Calculated properties

barium iron niobate (Ba2FeNbO6) in P4/mmm, +1.5% biaxial strain in the (001) plane; PBEsol; magnetic moment 0.41 μ_B/atom
scandium phosphate (ScPO4) in I-4, +1.6% biaxial strain in the (001) plane; PBE (remark: doubtful); conduction-band effective mass 8.25 m_0
zinc-blende GaP in F-43m; AM05; bulk modulus B 82 GPa; vs measured: bulk modulus = 88.8 GPa (single crystal, 300 K, from single-crystal elastic constants)
AsGa2In2P3 in Pm; r2SCAN; ΔH_f -0.41 eV/atom
In2AsSb in P-4m2, -1.5% biaxial strain in the (100) plane; PET-OMAD-S+D3(BJ) (machine-learned potential); atomic volume 29.8 Å³/atom
Tl2ClBr in R-3m; PET-OMat-S (machine-learned potential); elastic stiffness c44 11.06 GPa; Voigt-Reuss-Hill Poisson ratio ν_VRH 0.328; polycrystalline longitudinal sound velocity 2.158 km s⁻¹; transverse wave speed c_T in a polycrystalline solid 1.093 km s⁻¹; Debye temperature (elastic) 109.7 K
AlBN2 in Pmc2_1, +2% uniaxial strain along [100]; PBEsol (remark: without LO-TO splitting); top zone-centre optical mode 1009 cm-1
CuAu-type In0.5Ga0.5As, +1.6% biaxial strain in the (001) plane, other dimensions held; PBEsol; softest optical mode frequency at q = 0 (negative if unstable) 61.68 cm-1